Calculated properties

HSE06@PBE gives a (11-20) slab of GeSi$_{2}$ (P3m1, No. 156) (3.9 Å film, hydrogen-capped) a VBM depth below vacuum of 5.44 eV. DFT-r2SCAN predicts that a sheet of Mo3Te2Se4 has a VBM depth below vacuum of 5.23 eV. DFT (LDA) gives a (11-20) slab of Ga$_{5}$PAs$_{4}$ (R3m, No. 160) (7.9 Å film) a VBM depth below vacuum of 5.08 eV. PBE+D3 predicts that a (10-10) slab of InAlS$_{3}$ (R-3, No. 148) (3.7 Å film) has a VBM depth below vacuum of 6.40 eV. SCAN gives a (010) slab of Ga$_{3}$PSb$_{2}$ (Imm2, No. 44) (12.7 Å film) a VBM depth below vacuum of 4.68 eV. LAK gives a (010) slab of marcasite-type iron diphosphide (14.0 Å film) (remark: doubtful) a VBM depth below vacuum of 5.51 eV. DFT (LDA) gives a (001) slab of stishovite (silica) (P4$_{2}$/mnm, No. 136) (4.0 Å film) a VBM depth below vacuum of 7.10 eV. As measured, SiO2 (amorphous) has an ionisation energy of 9.4 eV. LAK gives a sheet of Sb4Se5S (Pmn21) (2 layers) a VBM depth below vacuum of 5.21 eV. DFT-PBE predicts that a (001) slab of β-gallium oxide (11.4 Å film) has a VBM depth below vacuum of 6.78 eV. DFT-PBEsol gives a (001) slab of PtSnS (P2$_{1}$3, No. 198) (9.2 Å film) a VBM depth below vacuum of 5.11 eV. rSCAN predicts that a free-standing 2D crystal of Ga$_{2}$TeSe (R3m, No. 160) (2 layers) (remark: doubtful) has a VBM depth below vacuum of 5.09 eV. HSE06@PBE gives a sheet of Sn2BiNbO6 (R3) (1 layer) a VBM depth below vacuum of 6.05 eV. DFT-PBEsol gives the (0001) surface of hexagonal Gd2O3 (P-3m1) (5.8 Å film) a VBM depth below vacuum of 5.86 eV. PBE+D3 gives the (11-20) surface of InAlAsSb (R3m) (4.3 Å film) a VBM depth below vacuum of 4.97 eV. DFT-r2SCAN gives a free-standing 2D crystal of CdI2-type hafnium disulfide (1 layer) a VBM depth below vacuum of 6.67 eV. DFT-PBEsol predicts that titanium-site iron ($\mathrm{Fe_{Ti}}$) in a sheet of TiSSe (8.33% Fe) has a VBM depth below vacuum of 6.12 eV. HSE06@PBE predicts that the (010) surface of β-Ga2Se3 (Cc) (5.8 Å film) has a VBM depth below vacuum of 6.10 eV. PBE+D3 gives a (10-10) slab of AlN (aluminum nitride) (10.8 Å film) a VBM depth below vacuum of 5.63 eV. Experiment gives AlN (P63mc) an ionisation energy of 9.5 eV (air-exposed epitaxial film, unchanged after sputter and anneal, synchrotron ARUPS). DFT-r2SCAN gives the (11-20) surface of AgCoO2 (R-3m) (5.7 Å film) a VBM depth below vacuum of 4.79 eV. DFT-r2SCAN predicts that a (100) slab of Hg$_{3}$SeTe$_{2}$ (I-4m2, No. 119) (6.8 Å film) has a VBM depth below vacuum of 5.16 eV. DFT (LDA) predicts that a (110) slab of cassiterite (tin dioxide) (13.5 Å film) has a VBM depth below vacuum of 7.72 eV. As measured, SnO2 (P42/mnm) has an ionisation energy of 8.6 eV. HSE06@PBE predicts that a free-standing 2D crystal of 2H-WSSe (2 layers) (remark: doubtful) has a VBM depth below vacuum of 4.51 eV. r2SCAN+rVV10 gives the (111) surface of antifluorite Rb2Se (Fm-3m) (9.2 Å film) a VBM depth below vacuum of 3.20 eV. DFT-PBE gives the (11-20) surface of Ga3Al2Sb5 (R3m) (8.8 Å film) a VBM depth below vacuum of 4.66 eV. AM05 predicts that a free-standing 2D crystal of In$_{10}$AlGaTe$_{12}$ (remark: doubtful) has a VBM depth below vacuum of 5.22 eV. PBEsol+D3(BJ) gives a free-standing 2D crystal of In$_{4}$Se$_{3}$S (Cm, No. 8) (2 layers) (remark: doubtful) a VBM depth below vacuum of 5.82 eV. HSE06+D3(BJ) predicts that a (111)-cut slab of Ag$_{2}$O (silver oxide) (about 11 Å thick) has a VBM depth below vacuum of 5.73 eV. DFT-HSE06 gives a (100) slab of GaAl$_{4}$As$_{5}$ (I-4, No. 82) (18.0 Å film) a VBM depth below vacuum of 5.37 eV. DFT-PBEsol gives a (110) slab of TiRuTe (F-43m, No. 216) (6.4 Å film) a VBM depth below vacuum of 4.04 eV. HSE06@PBE gives a neutral silicon-on-tin antisite ($\mathrm{Si_{Sn}}$) (site 1 of 2) in a sheet of Sn$_{3}$SiS$_{8}$ (24-atom cell) a VBM depth below vacuum of 7.15 eV. revTPSS predicts that a (0001) slab of ilmenite-type magnesium metastannate (R-3, No. 148) (18.8 Å film) has a VBM depth below vacuum of 6.14 eV. DFT-PBEsol gives a (11-20) slab of Sc$_{2}$CuGeN$_{4}$ (P-6m2, No. 187) (6.8 Å film) a VBM depth below vacuum of 4.01 eV.